Simulation summary

4H-silicon carbide, C_i-P_C, at the h site of C, total magnetic moment 0 μ_B for q = +3 and 1 μ_B for q = +2, metastable configuration for q = +2 / r²SCAN (remark: it has rearranged away from the named sites; the pair isn't bound at some charges; such barriers missed their lab check, and real ones can be far lower) / Marcus capture barrier (electron capture at charge +3) 0.17 eV / classical capture barrier from the configuration-coordinate curves (hole capture at charge +2) 0.06 eV / Marcus capture barrier (hole capture at charge +2) 0.11 eV